Formula & System & Functional & Remark & Result \\
\hline
free-standing ZrO2 slab (parent phase: polar orthorhombic Pca21, orientation: (001), cation layers: 2) & 2 adsorbed H2O per face in a 27 Å² cell, negative face given 1 H⁺ taken from the positive face, polar direction c & LDA on r2SCAN+rVV10 geometries & not checked against measurements; rough, as the bare film leaves this phase & energy change from the bare film (per cell, taking up H2O, negative if favorable) -7.122 eV \\
free-standing Hf0.5Zr0.5O2 slab (parent phase: polar orthorhombic Pca21, orientation: (011), cation layers: 8) & polar c axis, alternating Hf and Zr planes, 1×2 supercell, 1 OH⁻ adsorbed on the positive surface and 1 H⁺ on the negative surface per 75 Å² cell & r2SCAN on r2SCAN+rVV10 geometries & not checked against measurements; includes the effect of the field from its faces' net charge; rough, as the bare film leaves this phase & energy change from the bare film (per pair of charges put on the faces, taking up H2O, negative if favorable) 0.414 eV \\
free-standing HfO2 slab (parent phase: polar orthorhombic Pca21, orientation: (101), cation layers: 8) & biaxially strained by -1.5%, positive and negative faces capped with OH⁻ and H⁺ respectively, 1 of each per 35 Å² cell, polar axis [001] & HSE06 on r2SCAN+rVV10 geometries & not checked against measurements; rough, as the bare film leaves this phase & energy change from the bare film (per pair of charges put on the faces, taking up H2O, negative if favorable) -2.566 eV \\